formula & system & functional & result \\
\hline
BuOH adsorbed on bare Co(0001) & undissociated, 1.19 molecules/nm² & r2SCAN+rVV10 & shortest bond from adsorbate O to surface Co 2.12 Å; largest change in C-O bond length on adsorption 0.021 Å \\
H2O adsorbed on Co/Si-terminated CoSi2(110) & - & rev-vdW-DF2 & shortest bond from adsorbate O to surface Co 2.17 Å; O-H bond length within the adsorbate 0.98 Å \\